Simulation summary

- orthorhombic Ge3 In1 Sr4 [Pmm2]: r2SCAN meta-GGA phonon-limited resistivity at 300 K along the best direction 26.74 μΩ cm
- tetragonal I4 Pd1 Tl2 [P4/mmm]: r²SCAN+rVV10, averaged at 300 K mean hole mass 0.54 mₑ